We ran HSE06 on r²SCAN geometries on an O atom (bonded to 1 Ga and 2 Zn; 2.59 Å from the defect) at interstitial H (charge -1; as H on metal; nearest metals Zn at 1.7 Å, In at 1.8 Å, Zn at 2.6 Å, Zn at 3.1 Å and Ga at 3.2 Å) in a-In–Ga–Zn–O with cation ratio In:Ga:Zn = 5:1:3 (remark: such values missed their lab check; a learned potential made the glass; usually not the lowest form at this charge) and found that its quadrupole coupling C_Q of ¹⁷O is 3.81 MHz.
When O vacancy close to the GaN(0001)/Al2O3 interface (4.8 Å inside the a-Al2O3 layer, measured from interface 1 with the Ga-face (0001) of GaN, site bonded to 3 Al atoms) is calculated with HISS (remark: one site in one model; a metastable level in HSE06; not converged with the cell's size; the same calculation in HSE06 missed its lab check), the transition level above valence band of GaN (+1/0) is 2.04 eV.
We ran HSE06-D3//r²SCAN+rVV10 on Ti(OMe)4 adsorbed on fluorinated α-Al2O3(0001), with 15.3 bridging F per nm² (0.73 intact molecules per nm²) (remark: not checked against measurements; counts from the monomer, though the vapour can be largely dimers) and found that its adsorption energy (negative if bound) is -0.65 eV.
When the polar dissociation of an isolated CoHCl molecule to CoCl⁺ and H⁻ by electron impact is calculated with ωB97M-V//ωB97X-D3(BJ) (remark: not checked against measurements), the thermochemical threshold energy at 0 K is 10.58 eV.